Formula; Symmetry; Case; Method; Surface formation energy [J m⁻²]
TaNb2Ni9; I4/mmm; (100) surface, no spin; r²SCAN; 2.89